Computed values

Crystal	Space group	Functional	Calculated band gap Eg [eV]
ordered Ga0.2Al0.8N	Immm, no. 71	DFT (LDA)	3.00